Crystal; Space group; System; Functional; Remark; Ideal work of separation W_sep to create two unrelaxed surfaces [J/m²]; Critical cleavage stress σc for rigid separation [GPa]; Displacement jump at peak traction [angstrom]; Unrelaxed work of separation per bond broken [eV]
nickel monosilicide; Pnma; cleavage on the (110) plane, structure of MnP type with axes ordered b < a < c, corrugated cut with 0.40 Å interdigitation of the halves, Si terminations top and bottom; r2SCAN; "not checked against measurements; this cut was chosen for its relaxed work, and a flat one may break fewer bonds"; 4.67; 28.8; 0.6; 0.55